Calculated properties

gaseous W(CO)5(NH3)⁻ (doublet, in loosely held pieces, anion of: amminepentacarbonyltungsten) was studied in ωB97X-D3(BJ), where its Hirshfeld charge on the W atom equals -0.04 e and its Hirshfeld spin population on the W atom equals 0.27.